{"compound": "monoclinic ZrO2", "space_group": "P21/c", "system": "Ga on Zr's site next to Ge on Zr's site, charge 0, spin 1/2, about C1 symmetry, nucleus: Zr with 7 O at 2.04 to 2.37 Å, 4.83 Å from the atom with the most spin", "method": "r2SCAN on HSE06 geometries", "remark": "a lower, rearranged state exists", "e²qQ/h (⁹¹Zr) [MHz]": -33.6, "Voronoi spin population of the atom [electrons]": 0.000}
{"compound": "reaction Cu(hfac)* → Cu(CF3C(O)CC(CF3)O)* + H* on Al/Cu-terminated η2-CuAl(001) (axes b < c < a)", "system": "hfac: hexafluoroacetylacetonate", "method": "optB88-vdW//rev-vdW-DF2", "remark": "the same calculation in rev-vdW-DF2 missed its lab check; the barrier may be too low, as DFT didn't follow the whole path; a much lower path may exist", "forward activation barrier from the adsorbed reactant [eV]": 1.77}